Simulation summary

manganese substituting for aluminum at the coincidence interface of Al3Sc(111) with Si-terminated zinc-blende (3C) SiC(111), most stable site, one solute atom per 1.16 nm², matched at 4:13 surface cells, rotated by 13.9°, SiC strained by 4.1% and 4.1%; r²SCAN (remark: an idealized interface, with no sites tried inside the SiC); shortest Mn-Si distance from the solute 2.65 Å; shortest Mn-Al distance from the solute 2.75 Å; shortest Mn-C distance from the solute 2.81 Å; shortest Mn-Sc distance from the solute 2.93 Å; Bader charge of the Mn solute 0.05 e; Hirshfeld magnetic moment of the Mn solute 3.71 μB
Mn-for-Co substitution at the CSL interface of B20 CoSi(001) and TiN(111) (Ti-terminated), most stable site, one solute atom per 1.15 nm², matched at 6:15 surface cells, rotated by 0°, TiN strained by 1.5% and -2.4%; r²SCAN (remark: an idealized interface, with no sites tried inside the TiN; r2SCAN probably overstates its magnetism; the host has moments that may be an artifact; the interface was relaxed in a higher electronic state); shortest Mn-Si distance from the solute 2.45 Å; shortest Mn-Co distance from the solute 2.53 Å; shortest Mn-Ti distance from the solute 2.89 Å; Bader charge of the Mn solute 0.44 e; Hirshfeld magnetic moment of the Mn solute 3.10 μB; Voronoi volume of the Mn solute 13.3 Å³